First-principles data

We ran HSE06 on a vanadium dopant on a Zn site in wurtzite ZnO (P6₃mc) (+1 charge state with 2 unpaired e⁻) and found that its V–O distance to the 3 nearest O neighbors is 1.91 Å, its force constant k of the V–O stretch (3 nearest O atoms) is 10.3 eV/Å², its V–O distance (4th nearest O atom) is 1.93 Å and its V–O stretching force constant for the 4th nearest O atom is 9.7 eV/Å². We ran r²SCAN on interstitial H near the interface of Hf0.5Zr0.5O2/SiO2 on Si(001) (1.7 Å into the amorphous SiO2 from interface 2, the first interface of SiO2 with Hf0.5Zr0.5O2, bonded to 1 O at charge +1, bonded to 2 Hf at charge -1, Fermi level at the VBM of Si, against H2 molecules) (remark: one site in one model; its depth differs with its charge; not checked against measurements) and found that its E^f (q = -1) is 0.47 eV. We ran RPBE at r²SCAN's lattice on B on Ga's site next to a vacancy of N in wurtzite GaN (P63mc) (charge +1, C3v symmetry, local vibrational mode: the 2nd highest of 5, mostly of atoms other than the defect's B) and found that its ν_harm is 807 cm⁻¹. We ran LAK on r²SCAN geometries on a Ga atom (bonded to 4 O; 3.52 Å from the defect) at interstitial H (charge -1; as a hydroxyl; nearest metals Zn at 2.3 Å, Zn at 2.5 Å, Zn at 2.8 Å, Zn at 3.0 Å and Zn at 3.4 Å) in a-GaZnO (Ga:Zn = 1:5) (remark: such values missed their lab check; a learned potential made the glass; metals trap two of the electrons, and in HSE06 such forms are almost never as stable as charge +1; includes a lasting rearrangement of the glass) and found that its NQCC C_Q for Ga-71 is 14.2 MHz.